We ran DFT-HSE06 on AlIn₂Cu₃Se₆ in C2 and found that its volume is 23.9 Å³/atom.
We ran anisotropic Eliashberg theory in r2SCAN on LuPt5 in Cmmm and found that its superconducting temperature by anisotropic Eliashberg theory in r2SCAN is 0.9 K.
When Pt₅Mn₃ in Cmmm is calculated with DFT-r2SCAN, the density is 15.94 g/cm³, the energy above competing phases is -4 meV/atom, the cohesive energy is 5.40 eV/atom and the states at Fermi level is 0.43 per eV per atom.
We ran DFT-PBEsol on MgHgTe2 in I-42d (temperature: 300) and found that its lattice thermal conductivity along c at 300 K by the Boltzmann equation in PBEsol is 0.92 W/(m K).